DFT results

LaRh2SnAs [P4/nmm] was studied in r2SCAN, where its states at Fermi level with spin-orbit coupling equals 0.41 per eV per atom.